Simulation summary

At the r2SCAN-D4//ωB97X-D3(BJ) level, the reactant complex for gas-phase oxidative addition of H2O to IrCl(CO)2 to give IrH(OH)Cl(CO)2 (singlet state) (remark: not checked against measurements) shows a ΔH(298 K) relative to separated reactants of -104.5 kJ/mol.
At the PBE0-D3(BJ)//ωB97X-D3(BJ) level, the reactant complex of the gas-phase silylation ScBr3 + SiH2Cl2 → Sc(SiHCl2)Br2 + HBr (singlet) (remark: not checked against measurements) shows a ΔH(298 K) relative to separated reactants of -69.1 kJ/mol.
At the PW6B95-D3(BJ)//ωB97X-D3(BJ) level, the reactant complex for gas-phase oxidative addition of CH3CH2I to W(CO)5 to give W(C2H5)I(CO)5 (singlet state) (remark: not checked against measurements) shows a ΔH(298 K) relative to separated reactants of -107.9 kJ/mol.
According to PW6B95-D3(BJ)//ωB97X-D3(BJ), the reactant complex for gas-phase oxidative addition of CH3CH2I to CuCl to give Cu(C2H5)ClI (singlet state) (remark: not checked against measurements) has a ΔH(298 K) relative to separated reactants of -117.7 kJ/mol.
According to r2SCAN-D4//ωB97X-D3(BJ), the complex of Zr(C2H5)Cl3 with Zn(C2H5)Cl formed when ZrCl4 and Zn(C2H5)2 exchange ligands in the gas phase (singlet state) (remark: not checked against measurements) has a ΔH(298 K) relative to separated reactants of -51.4 kJ/mol.
According to ωB97M-V//ωB97X-D3(BJ), the product complex of the gas-phase protolysis Al(N(CH3)2)3 + HCl → Al(N(CH3)2)2Cl + HN(CH3)2 (singlet state) (remark: not checked against measurements) has a ΔH(298 K) relative to separated reactants of -208.4 kJ/mol.
At the PBE0-D3(BJ)//ωB97X-D3(BJ) level, the post-reaction complex of the gas-phase protolysis RhCl(PF3)2 + HI → RhI(PF3)2 + HCl (singlet state) (remark: not checked against measurements) shows a ΔH(298 K) relative to separated reactants of -107.7 kJ/mol.
According to PW6B95-D3(BJ)//ωB97X-D3(BJ), the complexed product pair [MoF4···Si(O)(NH2)3] from the reaction of MoOF4 with Si(NH2)3 in the gas phase (doublet; second reactant: a molecular model of a K centre, which is a threefold Si with an unpaired electron; surface modeled: silicon nitride) (remark: not checked against measurements) has a ΔH(298 K) relative to separated reactants of -338.0 kJ/mol.
At the PW6B95-D3(BJ)//ωB97X-D3(BJ) level, the reactant complex (RC) of the protolysis RhCl(CO)2(g) + HCOOH(g) → Rh(HCOO)(CO)2(g) + HCl(g) (singlet state) (remark: not checked against measurements) shows a ΔH(298 K) relative to separated reactants of -127.5 kJ/mol.
At the ωB97M-V//ωB97X-D3(BJ) level, the reactant complex of the gas-phase insertion Si(CH3)3(N(CH3)2) + SiF2 → CH3N(CH3)Si(CH3)2SiF2CH3 (singlet state) (remark: not checked against measurements) shows a ΔH(298 K) relative to separated reactants of -79.1 kJ/mol.
According to PW6B95-D3(BJ)//ωB97X-D3(BJ), the pre-reaction complex of the gas-phase insertion SiCl(CH3)3 + SiH2 → CH3SiH2SiCl(CH3)CH3 (singlet state) (remark: not checked against measurements) has a ΔH(298 K) relative to separated reactants of -51.0 kJ/mol.
According to PBE0-D3(BJ)//ωB97X-D3(BJ), the reactant complex for gas-phase oxidative addition of Si2H6 to Ru(CH2CHCHCH2)(CO)2 to give Ru(CH2CHCHCH2)(SiH3)2(CO)2 (singlet state) (remark: not checked against measurements) has a ΔH(298 K) relative to separated reactants of -121.3 kJ/mol.
According to PBE0-D3(BJ)//ωB97X-D3(BJ), an intermediate in the gas-phase ligand-exchange reaction MoO2Br2 + Al(CH3)2Cl → MoO2BrCl + Al(CH3)2Br (in the singlet state, with the new bonds and those yet to be cleaved) (remark: not checked against measurements) has a ΔH(298 K) relative to separated reactants of -45.9 kJ/mol.
At the PW6B95-D3(BJ)//ωB97X-D3(BJ) level, the reactant adduct in the vapor-phase ligand-exchange step RuCl2(CO)3 + Si2H6 → RuHCl(CO)3 + SiH3SiH2Cl (singlet state) (remark: not checked against measurements) shows a ΔH(298 K) relative to separated reactants of -74.6 kJ/mol.
According to ωB97M-V//ωB97X-D3(BJ), the product complex of the gas-phase protolysis MoCp(CO)2(NO) + HCl → MoCl(CO)2(NO) + CpH (singlet state) (remark: not checked against measurements) has a ΔH(298 K) relative to separated reactants of 20.4 kJ/mol.
At the PBE0-D3(BJ)//ωB97X-D3(BJ) level, the reactant complex (RC) of the protolysis Ga(CH3)3(g) + HCOOH(g) → Ga(HCOO)(CH3)2(g) + CH4(g) (singlet state) (remark: not checked against measurements) shows a ΔH(298 K) relative to separated reactants of -48.5 kJ/mol.